compound	system	method	remark	result
one bromine atom on suspended defect-free monolayer 1H-WSe2	permeation TS	r2SCAN+rVV10	bonds of the sheet break open; new bonds form within the sheet	distance from the sheet's mid-plane 1.30 Å; Bader charge of Br -0.37 e; magnetic moment in the PAW sphere of Br 0.10 μB; shortest distance from the guest Br to the sheet's Se 2.48 Å; shortest distance from the guest Br to the sheet's W 2.57 Å; largest displacement of an atom of the sheet 1.49 Å
one H atom on free-standing monolayer h-BN with a six-atom hole (one ring) whose 6 rim atoms each carry one H	at the transition state for passing through	r2SCAN+rVV10	a lower path may be missing; changing places with one of the sheet's atoms may be far easier; changing places with one of the sheet's atoms is probably far easier	distance from the sheet's mid-plane 0.03 Å; Bader charge of H -0.03 e; magnetic moment in the PAW sphere of H 0.35 μB; shortest distance from the guest H to the sheet's H 1.70 Å; largest displacement of an atom of the sheet 0.40 Å; deformation energy of the sheet 0.02 eV
one Pb atom on free-standing monolayer 1H-MoSe2 with one Mo vacancy	where it lands	r2SCAN+rVV10	this method missed its lab check	distance from the sheet's mid-plane 3.09 Å
one Br atom on free-standing graphene with a divacancy whose 4 rim atoms each carry one H	atom at the site where it lands	r2SCAN+rVV10	-	distance from the sheet's mid-plane 2.59 Å; Bader charge of Br -0.29 e; magnetic moment in the PAW sphere of Br 0.12 μB; shortest distance from the guest Br to the sheet's C 2.19 Å; largest displacement of an atom of the sheet 0.28 Å; net spin moment 1 μB
lone Si atom on free-standing monolayer h-BN with a four-atom defect hole consisting of one N site and its three neighbouring sites	atom at the site where it lands	r2SCAN+rVV10	bonds of the sheet break open	distance from the sheet's mid-plane 0.00 Å; Bader charge of Si 1.85 e; magnetic moment in the PAW sphere of Si 0.00 μB; shortest distance from the guest Si to the sheet's N 1.71 Å; largest displacement of an atom of the sheet 0.56 Å; net spin moment 0.00 μB
single N atom on suspended graphene containing a 21.8° pentagon-heptagon tilt grain boundary	permeation TS	r2SCAN+rVV10	bonds of the sheet break open	distance from the sheet's mid-plane 0.12 Å; Bader charge of N -1.48 e; magnetic moment in the PAW sphere of N 0.13 μB; shortest distance from the guest N to the sheet's C 1.27 Å; largest displacement of an atom of the sheet 1.08 Å; deformation energy of the sheet 4.54 eV